{"compound": "LaAu(CO3)2", "space_group": "No. 15", "method": "DFT-r2SCAN", "wavenumber ν̃ of the most intense IR line [cm-1]": 1327, "intensity of the strongest infrared line [km/mol]": 3477, "total IR intensity [km/mol]": 8893, "highest infrared-active longitudinal optical mode frequency [cm-1]": 1635}
{"compound": "Na3MoO3N", "space_group": "No. 31", "method": "DFT-r2SCAN", "wavenumber ν̃ of the most intense IR line [cm-1]": 724, "intensity of the strongest infrared line [km/mol]": 814, "total IR intensity [km/mol]": 3324, "highest infrared-active longitudinal optical mode frequency [cm-1]": 1018}